monolayer MoSSe (S side down) on TiN(100); r2SCAN+rVV10 with HSE06 band edges (remark: this method failed a lab check: a barrier's change between two contacts, against spectra); electron Schottky barrier: 0.135 eV; hole Schottky barrier: 1.81 eV
Im-3m Ta(100) on P3221 SiO2(01-11); r2SCAN+rVV10 with HSE06 band edges (remark: this method failed a lab check: a barrier's change between two metals on one substrate); electron Schottky barrier: 2.57 eV; hole Schottky barrier: 5.29 eV